Computed values

Compound  Symmetry  Case  Functional  Remark  Energy of substitution [eV]
CaRhAl5  P4/mmm  Pb-for-Al substitution (12-fold site), 1 in 20  r2SCAN+SOC  doubtful: it includes the strain energy of another functional's geometry  0.02
Sn5Te7  P-3m1  P substituting for Te (site 1 of 4), 1 in 21  PET-OMAD-S (machine-learned potential)  doubtful: it includes the strain energy of another functional's geometry  0.84
lithium cuprate  C2/m  Cd-for-Li substitution, 1 in 12  DFT-r2SCAN  -  3.20
Ge2Sb4S3Te5  Cm  P-for-S substitution (site 1 of 3), 1 in 9  optPBE-vdW  doubtful: it includes the strain energy of another functional's geometry  1.00